First-principles data

Formula & Space group & Method & Bulk modulus B [GPa] \\
\hline
AgAlSiSe$_4$ & I-4, tetragonal & r2SCAN+rVV10 & 43 \\